orthorhombic La3RhO [Pnma] was studied in r2SCAN meta-GGA, where its mean atomic volume equals 24.1 Å3/atom.
Within r2SCAN meta-GGA, hexagonal GaN [P63mc] is found to have a mean atomic volume of 16.9 Å3/atom.
rhombohedral Ca3CdO4 [R-3m] was studied in r2SCAN meta-GGA, where its mean atomic volume equals 13.6 Å3/atom.
Within r2SCAN meta-GGA, Re2OsAl2 [I4/mmm] is found to have a mean atomic volume of 14.0 Å3/atom.
tetragonal HfTa6Mo5 [P4/mmm] was studied in GGA-PBEsol, where its mean atomic volume equals 16.8 Å3/atom.
Within r2SCAN+rVV10, Sr2HfTe4 [Pbam] is found to have a mean atomic volume of 34.6 Å3/atom.
Within r2SCAN meta-GGA, ScNb3Tc2Ru2H [P4/mmm] is found to have a mean atomic volume of 14.6 Å3/atom.
Within r2SCAN meta-GGA, Zn4Si10O23F2 [P1] is found to have a mean atomic volume of 14.1 Å3/atom.